Computed values

With PBE+D3(BJ), we obtain for SiSSe [P3m1] (+2.25% shear strain between [1-100] and [0001]) (remark: without LO-TO splitting) a highest optical phonon frequency at Γ of 516 cm-1.